First-principles data

1. S₂Se₄Ta₂Zr (space group P3m1): HSE03 density of states within about 0.2 eV of the Fermi level 0.482 states/eV per atom